Simulation summary

When Mn3Li5NaF18 (space group C2, no. 5) is calculated with PBE+U, the lattice constant a is 14.95 Å, the lattice constant b is 8.668 Å, the lattice constant c is 4.816 Å and the β of the conventional cell is 91.20 °.

When TaNiO4 (space group Cmmm, no. 65) is calculated with MACE-MPA-0 (machine-learned potential), the lowest optical phonon at the zone centre (negative if imaginary) is 86.96 cm⁻¹.

We ran DFT (PBEsol) on AlSc2N3 (space group Immm, no. 71) (remark: doubtful: it includes the strain energy of another functional's geometry) and found that its formation energy is -1.75 eV per atom.

When AuNiO2 (space group P-4m2) (+1.2% uniaxial strain along [110]) is calculated with WC, the calculated band gap is 0.00 eV.

We ran DFT (PBE) on a 2D sheet of WSeTe (biaxially strained in plane by +4.5%) (remark: doubtful) and found that its electron affinity is 3.87 eV.

When YMg2CAs (space group P4mm, no. 99) (with the lattice vectors of Mg2YCP) is calculated with DFT (r2SCAN), the mean distance to the nearest neighbour is 2.295 Å and the mean distance from the As site to its 8 nearest neighbours is 2.919 Å.

We ran DFT (PBEsol) on a 2D sheet of ordered SnS0.5Se0.5 and found that its mean distance to the nearest neighbour is 2.627 Å, its height between the outermost atoms is 2.753 Å, its lattice constant a is 4.128 Å, its lattice constant b is 4.222 Å and its mean distance from the Sn site to its first shell of neighbours is 2.824 Å.

We ran r2SCAN+D4 on Al5GaPAs5 (space group Cm, no. 8) (remark: doubtful) and found that its electron effective mass is 0.32 electron masses.

Experiment gives GeO2 (phase not stated) a formation enthalpy of -580 kJ/mol, or -2.004 eV/atom (298 K). When GeO2 (space group I4/m, no. 87) is calculated with MACE-MPA-0 (machine-learned potential) (remark: doubtful: it includes the strain energy of another functional's geometry), the formation energy is -1.75 eV per atom.

We ran CHGNet 0.3.0 (machine-learned potential) on NbFeBa2O6 (space group P4/mmm, no. 123) (-3% isotropic strain within the (001) plane) and found that its volume is 13.6 Å³ per atom.

When ZnPdSr2Si6 (space group Cm, no. 8) (at p = 5 GPa) is calculated with revPBE, the volume is 18.5 Å³ per atom.

We ran DFT (LDA) on Zn3BeS4 (space group P3m1, no. 156) and found that its electron effective mass is 0.20 electron masses.